DFT results

HSE06 predicts that Pb2SnS3 [Pmmn, #59] ((001)-plane biaxial strain: -1%) has a calculated smallest direct gap of 1.161 eV, an energy relative to the unstrained cell of 2.334 meV/atom and a mean in-plane stress, positive in tension of -1.379 GPa.
r2SCAN predicts that V3Mo5 [P4/mmm, #123] (remark: doubtful: two programs disagree under PBEsol) has a refractive index at 589 nm of 3.911, an extinction coefficient at 589 nm of 3.762 and an extinction coefficient at 193 nm of 2.973.
LDA gives NpAsS [P4/nmm] a volume of 18.6 Å³/atom.
PBEsol predicts that La2MnAlSe6 [Fm-3m, #225] has a density of states within about 0.2 eV of the Fermi level of 0.254 states/eV per atom, a spin polarisation near the Fermi level of 30.72 % and a largest spin moment on one atom of 3.288 μB.
LDA gives BiAs3Te6 [P21/m, #11] (remark: doubtful: it includes the strain energy of another functional's geometry) a formation energy of 0.02 eV/atom.
PBEsol predicts that CaCoS2O8 [C2/m] (+0.5% uniaxial strain along [100]) has a calculated band gap of 0.33 eV.
HSE06 gives Mn3Co4Sn2 [P-3m1, #164] a net magnetic moment of 2.11 μB/atom.
vdW-DF-cx gives Sr2CoAuIn4 [Amm2, #38] a density of states within about 0.2 eV of the Fermi level of 0.628 states/eV per atom.
r2SCAN gives Ti2CdI4 [C2/m, #12] ((001) biaxial strain, ε∥ = +1.6%, ε⊥ = 0) an energy relative to the unstrained cell of 1.484 meV/atom and a mean in-plane stress, positive in tension of 0.531 GPa.
HSE06 gives EuCa6 [R-3] a volume of 45.1 Å³/atom.
MEAM (force field) predicts that Cr5Fe [Cmmm, #65] has a lowest optical phonon at the zone centre (negative if imaginary) of 137.4 cm⁻¹.
HISS gives Hg9Li [Pmmm, #47] (constrained to the Ag9Li lattice) (remark: doubtful) a density of states within about 0.2 eV of the Fermi level of 0.258 states/eV per atom.